Simulation summary

CuLaPb in P63mc by PBEsol → mean atomic volume 24.4 Å3/atom
Mo2Ti in Fd-3m by PBEsol → lowest q = 0 optical phonon frequency ν_opt (minus sign if imaginary) 159.6 cm-1, electron-phonon coupling parameter 0.292, electronic mean free path at room temperature 9.284 nm
AgAlPdZr in F-43m by PBEsol → ν_VRH 0.416, polycrystalline longitudinal sound velocity 4.715 km/s, vt (polycrystal) 1.788 km/s, Debye temperature derived from elastic moduli 235.4 K
Ti2PdAu in Fm-3m, on the lattice of Sc2PdAu by HSE12s → calculated VBM–CBM gap 0.00 eV
Al3As4Ga in P-43m, -3% biaxial strain in the (001) plane by HSE06 → calculated direct band gap 1.866 eV [experiment: unstrained Ga0.25Al0.75As (alloy, F-43m): smallest direct gap = 2.42 eV (300 K, Schottky barrier photoresponse)]
Hg2Se5Zn3 in R3m by PBEsol → arithmetic mean of the Voigt and Reuss shear moduli 20.58 GPa, Young's modulus E in the Hill approximation 55.18 GPa, single-crystal elastic constant C11 86.47 GPa, single-crystal elastic constant C12 40.84 GPa, single-crystal elastic constant C13 40.16 GPa, single-crystal elastic constant C33 106.2 GPa
Ta2CN in P-3m1 by OFR2 → mean atomic volume 11.2 Å3/atom
permingeatite (Cu3SbSe4) by PBEsol → electronic density of states near the Fermi level (within about 0.2 eV) 0.331 states/eV per atom
scheelite-type BaMoO4 in I41/a, +2.4% uniaxial strain along [100] by PBEsol → energy relative to the unstrained structure 1.489 meV per atom, uniaxial stress σ (positive in tension) 1.241 GPa
Al3RuTiW in Amm2 by SevenNet-0 (machine-learned potential) → mean atomic volume 15.1 Å3/atom
BiSbV2O8 in P2, +1.5% biaxial strain in the (100) plane by BEEF-vdW → calculated VBM–CBM gap 2.41 eV
CdGaSSb in R3m by r2SCAN → mean atomic volume 27.2 Å3/atom
NaGaPbO4 in I-4 by SCAN → calculated direct band gap 1.895 eV
N2VW in Pmm2 by PBEsol → lowest q = 0 optical phonon frequency ν_opt (minus sign if imaginary) 217.8 cm-1
H2O4S in C2/c, at 6 GPa by LDA → calculated VBM–CBM gap 6.62 eV
Ag2RhZr in I4/mmm by MS2 → electronic density of states near the Fermi level (within about 0.2 eV) 0.270 states/eV per atom, avg. Fermi velocity vF 6.102 10⁵ m/s
AlBCu2S4 in I-4 by HSE06 (remark: without LO-TO splitting) → top zone-centre optical mode 639 cm-1
half-Heusler CuMgSb in F-43m, on the lattice of MgRhSb by PET-OMat-S (machine-learned potential) (remark: without LO-TO splitting) → top zone-centre optical mode 202 cm-1
CdMg3Se4 in Cmmm by LDA (remark: doubtful: it includes the strain energy of another functional's geometry) → ΔEf -1.06 eV atom⁻¹
Eu4SSe2Te in Cmmm by r2SCAN → mean atomic volume 29.3 Å3/atom
BaSn2Te4Tl2 in C2/m, +3% uniaxial strain along [010], other dimensions held by PBEsol → energy relative to the unstrained structure 4.785 meV per atom, uniaxial stress σ (positive in tension) 1.429 GPa
Nb4W in P-1 by r2SCAN → electronic density of states near the Fermi level (within about 0.4 eV) 1.114 states/eV per atom, Γ-point frequency of the computational cell's topmost phonon branch 221.8 cm-1
AgBiBr6Li2 in R3 by HSE06 → calculated direct band gap 3.946 eV
GaY3Zn2 in P4/mmm by r2SCAN → phonon-induced electrical resistivity parallel to the basal plane at room temperature 44.48 μΩ cm, phonon-limited resistivity along the c axis at room temperature 49.10 μΩ cm, electron-phonon coupling parameter 0.477, electronic mean free path at room temperature 4.343 nm